r2SCAN meta-GGA gives Zn_Ga substitutional defect at a 30° Shockley partial with Sb core in cubic Ga1 Sb1 [F-43m] (Burgers vector 1/6⟨112⟩, line along ⟨110⟩, glide plane (111), core structure: glide set, with its core atoms paired along the line, one defect per 17.3 Å of line) a distance from Zn to its nearest atom (at the core, charge -1) of 2.64 Å, a Löwdin charge of Zn (at the core, charge -1) of 1.15 e, a distance of its best site from the core's centre (charge -1) of 2.1 Å and an excess Voronoi volume of its best site in the clean core (charge -1) of 7.4 %.